Calculated properties

Bi1 Li1 O6 Ti1 Zr1 (Cm) was studied in DFT (r2SCAN), where its formation energy from the elements equals -2.68 eV per atom.
Within DFT (r2SCAN), In2AlSb3 (P3m1) is found to have a formation energy from the elements of -0.24 eV per atom.
Within DFT-PBE, WHfS3Se (P3m1) (remark: doubtful: it includes the strain energy of another functional's geometry) is found to have a formation energy from the elements of -0.99 eV per atom.
Cr1 Nb1 O10 S2 (P4) was studied in DFT-PBE (remark: doubtful: it includes the strain energy of another functional's geometry), where its formation energy from the elements equals -1.62 eV per atom.
Within DFT-PBE, Bi2 Ga1 O6 Sc1 (R3) is found to have a formation energy from the elements of -1.91 eV per atom.
Within AM05, Co1 Pt1 Si2 (Pm) (remark: doubtful: it includes the strain energy of another functional's geometry) is found to have a formation energy from the elements of -0.74 eV per atom.
Ni1 Si1 V1 (F4̄3m) was studied in rSCAN, where its formation energy from the elements equals -0.37 eV per atom.
Fe3Co2Ni2 (Cm) was studied in DFT-PBEsol, where its formation energy from the elements equals 0.04 eV per atom.
Within DFT-PBEsol, Al6 Ni2 Ti3 V1 (P2/m) is found to have a formation energy from the elements of -0.43 eV per atom.
AgS (F-43m) was studied in DFT-PBE, where its formation energy from the elements equals 0.15 eV per atom.
Cu1 Hg1 S2 (P6̄m2) was studied in PBE+D3(BJ), where its formation energy from the elements equals 0.02 eV per atom.
Within PET-MAD-S 1.6 (machine-learned potential), Li6 Si1 Te1 (Pmmm) is found to have a formation energy from the elements of -0.43 eV per atom.